O₅VW in Cc | SevenNet-l3i5 (machine-learned potential) | cell volume per atom 12 Å^3/atom
InN₂Sc in R-3m, +2.4% isotropic strain within the (0001) plane | PBEsol (remark: without LO-TO splitting) | highest phonon wavenumber at q = 0 (without LO–TO splitting) 551 1/cm